Computed values

| compound | space group | system | method | remark | E$_{vac}$ − E$_{CBM}$ [eV] |
|---|---|---|---|---|---|
| sodium neodymium iridium oxide NaNd$_{2}$IrO$_{6}$ | P2$_{1}$/c | (001) facet, terminated by 1.5 O (out of 2 O), with NaIr beneath, from the bulk band edges | HSE06 hybrid DFT | 4f levels left out | 4.5 |
| LaCuMgFeO6 | Pc | (010) surface, ending in 2 O over MgO, from the bulk band edges | HSE06 hybrid DFT | - | 6.1 |